TASK gives a Zr_{W} center in VW2CN2 (space group P-6m2, No. 187) (substitution level 1/8) an average DOS within approximately ±0.4 eV of the Fermi level of 0.203 states/eV per atom.
r2SCAN+D3(BJ) predicts that a free-standing 2D crystal of ZrTi2Sn2Se10 (space group C2/m, No. 12) (1 ML) has an energy of cleavage of 0.3 J m-2.
HSE06 hybrid DFT predicts that a neutral Xe_{i} center in NiAu2Sb6 (space group P-31m, No. 162) (27-atom supercell, referenced to the pure elements) (remark: doubtful: it includes the strain energy of another functional's geometry) has a defect formation enthalpy ΔHf of 3.4 eV.
r2SCAN meta-GGA predicts that a neutral Vac_{Ti} center in Ti2Mo8Ge3Si3 (space group P1, No. 1) (32 atoms per supercell) has an average DOS within approximately ±0.4 eV of the Fermi level of 0.545 states/eV per atom.